Calculated properties

We ran GW (G₀W₀@r²SCAN) on half-Heusler TaRhSn (start: r²SCAN) and found that its computed bandgap is 1.33 eV.

When LiY2SbO6 (P21/c, No. 14) is calculated with DFT (PBE), the ΔHf is -2.62 eV/atom.